Simulation summary

RaPbF4 [P4/nmm]
functional: HSE06 hybrid DFT
calculated minimum vertical gap between the valence and conduction bands: 5.26 eV

Hg3As2O6 [No. 162]
functional: HSE06 hybrid DFT
calculated minimum vertical gap between the valence and conduction bands: 2.49 eV

SnGe2Cl4 [No. 164]
functional: HSEsol
calculated minimum vertical gap between the valence and conduction bands: 0.90 eV
volumetric mass density: 3.16 g/cc
decomposition energy (negative if stable): 66 meV atom⁻¹

Tl2Ag3InTe4 [No. 11]
functional: HSE06 hybrid DFT
calculated minimum vertical gap between the valence and conduction bands: 0.81 eV

RbBa2LaTe4 [No. 11]
functional: HSE06 hybrid DFT
calculated minimum vertical gap between the valence and conduction bands: 1.45 eV

LiSrN [No. 62]
functional: r2SCANh
calculated minimum vertical gap between the valence and conduction bands: 1.73 eV
volumetric mass density: 3.65 g/cc
decomposition energy (negative if stable): -12 meV atom⁻¹

SrCa2SnS4 [No. 10]
functional: DFT (PBEsol)
calculated minimum vertical gap between the valence and conduction bands: 1.96 eV

SrMgI4 [P2/m]
functional: HSE06+D3
calculated minimum vertical gap between the valence and conduction bands: 3.90 eV
volumetric mass density: 4.59 g/cc
decomposition energy (negative if stable): 44 meV atom⁻¹

MgAlF5 [No. 8]
functional: HSE06 hybrid DFT
calculated minimum vertical gap between the valence and conduction bands: 9.40 eV
volumetric mass density: 2.92 g/cc
decomposition energy (negative if stable): 81 meV atom⁻¹

RbCrO2 [No. 122]
functional: HSE06 hybrid DFT
calculated minimum vertical gap between the valence and conduction bands: 1.85 eV

BaMg2As2 [No. 139]
functional: HSE06 hybrid DFT
calculated minimum vertical gap between the valence and conduction bands: 1.71 eV

manganese tungsten oxide [No. 186]
functional: DFT (PBE)
calculated minimum vertical gap between the valence and conduction bands: 2.42 eV